First-principles data

| crystal | symmetry | system | method | computed bandgap energy [eV] | observed |
|---|---|---|---|---|---|
| thallium lithium indium chloride Tl2LiInCl6 | P-3m1, no. 164 | - | PBEsol | 3.39 | - |
| HfGe2SiO8 | Pmmm, no. 47 | under uniaxial strain of +0.5% in the [001] direction | HSE06@PBE | 3.45 | - |
| tantalum vanadium oxide TaVO5 | I4mm, no. 107 | - | HSE06 | 1.35 | - |
| SnSi2O6 | C222, no. 21 | - | HSE06@PBE | 5.30 | - |
| Ga2Al3P5 | C2 | - | PBE+D3 | 1.60 | - |
| Y3BiO4Se2 | Amm2 | - | PBEsol | 1.70 | - |
| MnCoPdNi | Pmmm | -0.5% biaxial strain in the (001) plane | LDA | 0.00 | - |
| rubidium telluride Rb2Te | P63/mmc, no. 194 | - | r²SCAN+rVV10 | 2.01 | Rb2Te (phase not stated): band gap = 3.3 eV |